First-principles data

Within r2SCAN, Au8Zn2Al (space group C2/m) is found to have an a of 14.68 Å, a lattice parameter b of 4.127 Å, a length of lattice vector c of 6.428 Å, a ρ of 15.59 g/cm³, a ⟨dNN⟩ of 2.672 Å and a β angle of the conventional unit cell of 108.5 degrees. Within HSE06, Mg₂Zn₄Se₅Te (space group Cm) ((100) in-plane biaxial strain of +1%) is found to have a volume of 25 Å^3/atom.